First-principles data

Hf6IrBi2 (P-62m, No. 189); r²SCAN; CIE 1976 lightness: 78; a* coordinate in CIELAB color space: 1; colour coordinate b*: 4; chroma (C*ab): 4